AgZn3GaS5 in P1, Cu on Zn's site by the study of a defect (r²SCAN, against HSE06's band edges, with one trapped carrier's self-interaction removed) -> mid-gap defect formation energy in the most favourable chemical-potential limit -0.06 eV
ordered In0.25Al0.75P in P-43m, Cr-on-Al substitution (CrAl) by the study of a defect (r²SCAN, against HSE06's band edges) -> mid-gap defect formation energy in the most favourable chemical-potential limit 1.47 eV
Ag3Cu3P2S8 in P1, Fe-on-Ag substitution (FeAg) by the study of a defect (r²SCAN, against HSE06's band edges) -> mid-gap defect formation energy in the most favourable chemical-potential limit 0.95 eV
ordered GaAs0.75P0.25 in P-43m, Cu-on-Ga substitution (CuGa) by the study of a defect (r²SCAN, against HSE06's band edges, with one trapped carrier's self-interaction removed) -> mid-gap defect formation energy in the most favourable chemical-potential limit 0.70 eV
AgCuHgSnTe4 in I-4, interstitial Li (Li_i) by the study of a defect (r²SCAN, against HSE06's band edges) -> mid-gap defect formation energy in the most favourable chemical-potential limit 0.25 eV, energy to form the interstitial from its elemental reservoir at a mid-gap Fermi level -1.43 eV
ordered Sc0.125Ga0.875N in Cm, interstitial Na (Na_i) by the study of a defect (r²SCAN, against HSE06's band edges) -> mid-gap defect formation energy in the most favourable chemical-potential limit 2.45 eV, energy to form the interstitial from its elemental reservoir at a mid-gap Fermi level 2.31 eV
CeHf3O8 in P1, Sc-on-Hf substitution (ScHf) by the study of a defect (r²SCAN, against HSE06's band edges) -> mid-gap defect formation energy in the most favourable chemical-potential limit 0.75 eV
CdIn4As4Se in R3m, interstitial Ni by the study of a defect (r²SCAN+rVV10, against HSE06's band edges) -> mid-gap defect formation energy in the most favourable chemical-potential limit 1.29 eV, energy to form the interstitial from its elemental reservoir at a mid-gap Fermi level 1.07 eV
cristobalite-like GeSe2 in I-42d, interstitial C by the study of a defect (r²SCAN+rVV10, against HSE06's band edges) -> mid-gap defect formation energy in the most favourable chemical-potential limit 2.98 eV, energy to form the interstitial from its elemental reservoir at a mid-gap Fermi level 2.98 eV
Ag2GeS3 in Cmc2_1, Cr-on-Ge substitution (CrGe) by the study of a defect (r²SCAN, against HSE06's band edges) -> mid-gap defect formation energy in the most favourable chemical-potential limit 0.95 eV, defect formation energy at mid-gap on the lowest-energy site under the most favorable growth conditions 0.95 eV
beta-indium(II) selenide, Ni-on-In substitution (NiIn) by the study of a defect (r²SCAN+rVV10, against HSE06's band edges) -> mid-gap defect formation energy in the most favourable chemical-potential limit 1.30 eV
Y2HfO5 in Cmcm, interstitial Li (Li_i) by the study of a defect (r²SCAN, against HSE06's band edges) -> mid-gap defect formation energy in the most favourable chemical-potential limit -1.39 eV, energy to form the interstitial from its elemental reservoir at a mid-gap Fermi level -1.69 eV
chalcopyrite CuBSe2 in I-42d, Hg-on-B substitution (HgB) by the study of a defect (r²SCAN, against HSE06's band edges) -> mid-gap defect formation energy in the most favourable chemical-potential limit 0.81 eV
HgZn3Se4 in Pmn21, Au on Hg's site by the study of a defect (r²SCAN+rVV10, against HSE06's band edges, with one trapped carrier's self-interaction removed) -> mid-gap defect formation energy in the most favourable chemical-potential limit 0.83 eV
ordered In1.5Ga0.5O3 in R-3, interstitial Na (Na_i) by the study of a defect (r²SCAN, against HSE06's band edges) -> mid-gap defect formation energy in the most favourable chemical-potential limit 0.64 eV, energy to form the interstitial from its elemental reservoir at a mid-gap Fermi level -0.84 eV
Ag2ZnIn2S5 in Cm, interstitial Ni (Ni_i) by the study of a defect (r²SCAN, against HSE06's band edges) -> mid-gap defect formation energy in the most favourable chemical-potential limit 1.32 eV, energy to form the interstitial from its elemental reservoir at a mid-gap Fermi level 1.03 eV
ordered Al2CSe0.5S0.5 in I-4, Be-on-Al substitution (BeAl) by the study of a defect (r²SCAN, against HSE06's band edges, with one trapped carrier's self-interaction removed) -> mid-gap defect formation energy in the most favourable chemical-potential limit 1.91 eV
Zn4Ta2O9 in P-3c1, Ti-on-Zn substitution (TiZn) by the study of a defect (r²SCAN, against HSE06's band edges) -> mid-gap defect formation energy in the most favourable chemical-potential limit -1.07 eV
AuO in C2/m, interstitial Mg by the study of a defect (r²SCAN+rVV10, against HSE06's band edges) -> mid-gap defect formation energy in the most favourable chemical-potential limit 2.52 eV, energy to form the interstitial from its elemental reservoir at a mid-gap Fermi level -3.38 eV
wurtzite GaN in P63mc, Ag on Ga's site by the study of a defect (r²SCAN, against HSE06's band edges, with one trapped carrier's self-interaction removed) -> mid-gap defect formation energy in the most favourable chemical-potential limit 5.64 eV
scheelite scandium orthovanadate, Ti-on-vanadium substitution (Ti_V) by the study of a defect (r²SCAN, against HSE06's band edges) -> mid-gap defect formation energy in the most favourable chemical-potential limit 0.79 eV
paratellurite (tellurium(IV) oxide), Sn-on-Te substitution (SnTe) by the study of a defect (r²SCAN, against HSE06's band edges) -> mid-gap defect formation energy in the most favourable chemical-potential limit 2.27 eV
Ag2CdSnTe3S in Cm, interstitial O (O_i) by the study of a defect (r²SCAN+rVV10, against HSE06's band edges) -> mid-gap defect formation energy in the most favourable chemical-potential limit 1.62 eV, energy to form the interstitial from its elemental reservoir at a mid-gap Fermi level -0.95 eV
Al5C3N in P63/mmc, interstitial P by the study of a defect (r²SCAN, against HSE06's band edges) -> mid-gap defect formation energy in the most favourable chemical-potential limit 4.03 eV, energy to form the interstitial from its elemental reservoir at a mid-gap Fermi level 2.93 eV
AgPS in Pnma, interstitial Zn by the study of a defect (r²SCAN, against HSE06's band edges) -> mid-gap defect formation energy in the most favourable chemical-potential limit 2.95 eV, energy to form the interstitial from its elemental reservoir at a mid-gap Fermi level 1.50 eV
α-La2W2O9, interstitial Cu (Cu_i) by the study of a defect (r²SCAN, against HSE06's band edges) -> mid-gap defect formation energy in the most favourable chemical-potential limit 0.07 eV, energy to form the interstitial from its elemental reservoir at a mid-gap Fermi level 0.07 eV
CdI2-type nickel(IV) oxide, Ti-on-Ni substitution (TiNi) by the study of a defect (r²SCAN+rVV10, against HSE06's band edges) -> mid-gap defect formation energy in the most favourable chemical-potential limit 1.34 eV
Tl2HfS3 in P21/m, S vacancy by the study of a defect (r²SCAN+rVV10, against HSE06's band edges) -> mid-gap defect formation energy in the most favourable chemical-potential limit 0.83 eV
ordered Hf0.5Zr0.5O2 in P-4m2, Er-on-Zr substitution (ErZr) by the study of a defect (r²SCAN, against HSE06's band edges) -> mid-gap defect formation energy in the most favourable chemical-potential limit -0.37 eV
luzonite-type In0.75Ga0.25As in P-43m, interstitial Fe (Fe_i) by the study of a defect (r²SCAN+rVV10, against HSE06's band edges) -> mid-gap defect formation energy in the most favourable chemical-potential limit 1.86 eV, energy to form the interstitial from its elemental reservoir at a mid-gap Fermi level 1.86 eV
SrCa2O3 in P-3m1, interstitial Na (Na_i) by the study of a defect (r²SCAN, against HSE06's band edges) -> mid-gap defect formation energy in the most favourable chemical-potential limit 2.19 eV, energy to form the interstitial from its elemental reservoir at a mid-gap Fermi level 2.19 eV
Sm2MgPdO6 in P2_1/c, Li-on-Mg substitution (LiMg) by the study of a defect (r²SCAN, against HSE06's band edges, with one trapped carrier's self-interaction removed) -> mid-gap defect formation energy in the most favourable chemical-potential limit 0.25 eV